Computed values

r2SCAN+rVV10 predicts that P2S3 (Pmn21) has a bulk over shear modulus of 2.20, a longitudinal sound speed of 3.72 km/s, a transverse sound speed of 1.98 km/s, a mean sound speed of 2.21 km/s, a Debye temperature of 226 K and a minimum lattice thermal conductivity of 0.50 W/(m K).
r2SCAN meta-GGA predicts that Zr4CuAl (I422) (remark: metallic, and in good metals electrons carry most of the heat) has a bulk over shear modulus of 3.56, a longitudinal sound speed of 4.87 km/s, a transverse sound speed of 2.20 km/s, a mean sound speed of 2.48 km/s, a Debye temperature of 272 K and a minimum lattice thermal conductivity of 0.70 W/(m K).
r2SCAN meta-GGA predicts that ZrScLa2As4 (P2/m, monoclinic) (remark: metallic, and in good metals electrons carry most of the heat) has a bulk over shear modulus of 1.63, a longitudinal sound speed of 5.13 km/s, a transverse sound speed of 2.98 km/s, a mean sound speed of 3.31 km/s, a Debye temperature of 339 K and a minimum lattice thermal conductivity of 0.73 W/(m K).
r2SCAN+rVV10 predicts that Rb4GeP4S12 (C2/c, monoclinic) has a bulk over shear modulus of 1.99, a longitudinal sound speed of 2.99 km/s, a transverse sound speed of 1.64 km/s, a mean sound speed of 1.83 km/s, a Debye temperature of 182 K and a minimum lattice thermal conductivity of 0.39 W/(m K).
r2SCAN meta-GGA gives Zr5Ru19P12 (P-62m) (remark: metallic, and in good metals electrons carry most of the heat) a bulk over shear modulus of 2.68, a longitudinal sound speed of 6.49 km/s, a transverse sound speed of 3.24 km/s, a mean sound speed of 3.63 km/s, a Debye temperature of 446 K and a minimum lattice thermal conductivity of 1.2 W/(m K).
r2SCAN meta-GGA predicts that Ca3Au2Sn (P4/mmm) (remark: metallic, and in good metals electrons carry most of the heat) has a bulk over shear modulus of 1.97, a longitudinal sound speed of 3.51 km/s, a transverse sound speed of 1.93 km/s, a mean sound speed of 2.15 km/s, a Debye temperature of 219 K and a minimum lattice thermal conductivity of 0.48 W/(m K).
r2SCAN+rVV10 predicts that C4H8CuN2O6 (P21/c, monoclinic) has a bulk over shear modulus of 3.31, a longitudinal sound speed of 3.86 km/s, a transverse sound speed of 1.79 km/s, a mean sound speed of 2.02 km/s, a Debye temperature of 276 K and a minimum lattice thermal conductivity of 0.88 W/(m K).
r2SCAN meta-GGA gives V2Y2Si2C (C2/m, monoclinic) (remark: metallic, and in good metals electrons carry most of the heat) a bulk over shear modulus of 1.55, a longitudinal sound speed of 6.82 km/s, a transverse sound speed of 4.01 km/s, a mean sound speed of 4.44 km/s, a Debye temperature of 515 K and a minimum lattice thermal conductivity of 1.2 W/(m K).
r2SCAN meta-GGA gives V2SnO6 (C2/m, monoclinic) a bulk over shear modulus of 2.18, a longitudinal sound speed of 7.52 km/s, a transverse sound speed of 4.01 km/s, a mean sound speed of 4.48 km/s, a Debye temperature of 597 K and a minimum lattice thermal conductivity of 1.7 W/(m K).
r2SCAN+rVV10 gives Y5Te4S (I4/mmm, tetragonal) (remark: metallic, and in good metals electrons carry most of the heat) a bulk over shear modulus of 1.94, a longitudinal sound speed of 4.30 km/s, a transverse sound speed of 2.38 km/s, a mean sound speed of 2.65 km/s, a Debye temperature of 262 K and a minimum lattice thermal conductivity of 0.55 W/(m K).
r2SCAN meta-GGA gives InZrMg (P63/mmc, hexagonal) (remark: metallic, and in good metals electrons carry most of the heat) a bulk over shear modulus of 1.36, a longitudinal sound speed of 5.26 km/s, a transverse sound speed of 3.20 km/s, a mean sound speed of 3.54 km/s, a Debye temperature of 378 K and a minimum lattice thermal conductivity of 0.84 W/(m K).
r2SCAN meta-GGA predicts that Zn5AgSc4 (P4/mmm, tetragonal) (remark: metallic, and in good metals electrons carry most of the heat) has a bulk over shear modulus of 1.73, a longitudinal sound speed of 5.15 km/s, a transverse sound speed of 2.94 km/s, a mean sound speed of 3.27 km/s, a Debye temperature of 373 K and a minimum lattice thermal conductivity of 0.90 W/(m K).
r2SCAN+rVV10 gives AgNH3Br (P21/m, monoclinic) a bulk over shear modulus of 2.55, a longitudinal sound speed of 2.66 km/s, a transverse sound speed of 1.35 km/s, a mean sound speed of 1.51 km/s, a Debye temperature of 190 K and a minimum lattice thermal conductivity of 0.53 W/(m K).
r2SCAN meta-GGA gives Sn2GeSi (I-42d, tetragonal) a bulk over shear modulus of 1.50, a longitudinal sound speed of 4.71 km/s, a transverse sound speed of 2.80 km/s, a mean sound speed of 3.10 km/s, a Debye temperature of 304 K and a minimum lattice thermal conductivity of 0.62 W/(m K).
r2SCAN+rVV10 gives NiPS4 (C2/m) (remark: metallic, and in good metals electrons carry most of the heat) a bulk over shear modulus of 1.67, a longitudinal sound speed of 4.96 km/s, a transverse sound speed of 2.86 km/s, a mean sound speed of 3.17 km/s, a Debye temperature of 365 K and a minimum lattice thermal conductivity of 0.89 W/(m K).
r2SCAN meta-GGA predicts that Sc4Pt2Al (R-3m) (remark: metallic, and in good metals electrons carry most of the heat) has a bulk over shear modulus of 2.74, a longitudinal sound speed of 4.74 km/s, a transverse sound speed of 2.35 km/s, a mean sound speed of 2.64 km/s, a Debye temperature of 290 K and a minimum lattice thermal conductivity of 0.72 W/(m K).
r2SCAN+rVV10 gives orthorhombic PbCsBr3 a bulk over shear modulus of 2.74, a longitudinal sound speed of 2.42 km/s, a transverse sound speed of 1.20 km/s, a mean sound speed of 1.35 km/s, a Debye temperature of 118 K and a minimum lattice thermal conductivity of 0.23 W/(m K).
r2SCAN+rVV10 predicts that In6HgTe4 (P-1, triclinic) (remark: metallic, and in good metals electrons carry most of the heat) has a bulk over shear modulus of 3.06, a longitudinal sound speed of 2.73 km/s, a transverse sound speed of 1.30 km/s, a mean sound speed of 1.46 km/s, a Debye temperature of 140 K and a minimum lattice thermal conductivity of 0.30 W/(m K).
r2SCAN meta-GGA gives GaIn3Au2 (P-4m2, tetragonal) (remark: metallic, and in good metals electrons carry most of the heat) a bulk over shear modulus of 3.49, a longitudinal sound speed of 3.17 km/s, a transverse sound speed of 1.44 km/s, a mean sound speed of 1.63 km/s, a Debye temperature of 171 K and a minimum lattice thermal conductivity of 0.42 W/(m K).
r2SCAN+rVV10 predicts that ZnBi2S4 (Fd-3m, cubic) has a bulk over shear modulus of 2.94, a longitudinal sound speed of 4.16 km/s, a transverse sound speed of 2.01 km/s, a mean sound speed of 2.26 km/s, a Debye temperature of 231 K and a minimum lattice thermal conductivity of 0.54 W/(m K).
r2SCAN meta-GGA predicts that AgTmGe (P-62m, hexagonal) (remark: metallic, and in good metals electrons carry most of the heat) has a bulk over shear modulus of 1.62, a longitudinal sound speed of 4.25 km/s, a transverse sound speed of 2.47 km/s, a mean sound speed of 2.74 km/s, a Debye temperature of 301 K and a minimum lattice thermal conductivity of 0.70 W/(m K).
r2SCAN meta-GGA predicts that 3C-RuBaO3 (remark: metallic, and in good metals electrons carry most of the heat) has a bulk over shear modulus of 1.74, a longitudinal sound speed of 6.44 km/s, a transverse sound speed of 3.67 km/s, a mean sound speed of 4.08 km/s, a Debye temperature of 516 K and a minimum lattice thermal conductivity of 1.4 W/(m K).
r2SCAN+U predicts that MnP3O9 (Cc, monoclinic) has a bulk over shear modulus of 1.64, a longitudinal sound speed of 5.78 km/s, a transverse sound speed of 3.35 km/s, a mean sound speed of 3.72 km/s, a Debye temperature of 460 K and a minimum lattice thermal conductivity of 1.2 W/(m K).
r2SCAN+U gives Ruddlesden-Popper Mn3Ca4O10 a bulk over shear modulus of 1.83, a longitudinal sound speed of 8.26 km/s, a transverse sound speed of 4.65 km/s, a mean sound speed of 5.17 km/s, a Debye temperature of 695 K and a minimum lattice thermal conductivity of 2.0 W/(m K).